Simulation summary

According to r2SCAN+rVV10 shifted to the HSE06 gap, Al$_3$Te$_3$I [Pnma] has a refractive index n (λ → ∞) of 2.56, a high-frequency relative permittivity of 6.56, an index of refraction at 589 nm of 2.78, a long-wavelength birefringence of 0.075, a birefringence Δn at 589 nm of 0.095 and a direct absorption onset at α = 1 μm⁻¹ of 2.66 eV.

At the r2SCAN+U level, RbV$_2$MoO$_8$ [P$\bar{1}$] shows a Rb 4p orbital occupancy per atom of 6.0, a centre of gravity of the occupied Rb 4p states with respect to the top of the valence band of -9.32 eV, a V 3d orbital occupancy per atom of 2.9, a centre of gravity of the occupied V 3d states with respect to the top of the valence band of -4.12 eV, a Mo 4d orbital occupancy per atom of 3.4 and a centre of gravity of the occupied Mo 4d states with respect to the top of the valence band of -4.87 eV.

According to r²SCAN, Ca$_2$RuPdSn$_4$ [Amm2] has a magnitude of C$_Q$(Pd) of 53.8 MHz and a highest zero-field quadrupole resonance frequency of the Pd nuclei of 14.9 MHz.

According to r²SCAN, Ag$_2$Cr$_2$PS$_6$ [C2/m] has a density ρ of 4.21 g cm⁻³.

According to r²SCAN, CuAg$_4$Au$_5$ [P4/mmm] has a ⟨ε$_2$^inter⟩ (800–2500 nm) of 9.2.

According to r²SCAN, CeCuOTe [P21/m] has a volume of 20.0 A^3/atom.

According to r²SCAN, Ba$_2$Zn$_4$In$_3$Ge [P$\bar{4}$m2] has an In 5p orbital occupancy per atom of 3.0, an occupied In 5p band center relative to the Fermi level of -2.09 eV, a Ge 4s orbital occupancy per atom of 1.7, an occupied Ge 4s band center relative to the Fermi level of -7.94 eV, a Ge 4p orbital occupancy per atom of 3.4 and an occupied Ge 4p band center relative to the Fermi level of -2.42 eV.

According to r²SCAN, Ba$_4$Au$_3$Sn [Pmm2] has a Ba 5p orbital occupancy per atom of 6.0, an occupied Ba 5p band center relative to the Fermi level of -14.22 eV, an Au 5d orbital occupancy per atom of 9.8, an occupied Au 5d band center relative to the Fermi level of -4.52 eV, a Sn 5s orbital occupancy per atom of 1.7 and an occupied Sn 5s band center relative to the Fermi level of -6.78 eV.

According to r²SCAN, RuRh4 [I4/m] has a color coordinate L* of 92, a CIELAB red-green coordinate a* of -1, a CIELAB b* (+ yellow, − blue) of 2 and a C* of 2.

At the r2SCAN+rVV10 level, C3H10CdCl3N [Pnma] shows a mean atoms-in-molecules (AIM) charge on N of -1.09 e, a mean atoms-in-molecules (AIM) charge on H of 0.12 e, a mean atoms-in-molecules (AIM) charge on Cd of 1.21 e, a mean atoms-in-molecules (AIM) charge on C of 0.24 e and a mean atoms-in-molecules (AIM) charge on Cl of -0.68 e.

According to r2SCAN + SOC, BaCeW$_2$N$_6$ [Amm2] has a spin splitting ΔE$_{VB}$ of 2 meV, a SOC-induced conduction-band spin splitting of 0.00 meV and a conduction band spin splitting parameter α$_c$ of 0.25 eV Å.

According to r²SCAN, Na3In3SnS8 [R-3m] has a slope of E$_g$ versus pressure of -21.6 meV/GPa, a calculated volumetric deformation potential of the energy gap of 0.93 eV, a calculated direct-gap volume deformation potential a$_V$ of 0.71 eV and a bulk modulus B of 42.9 GPa.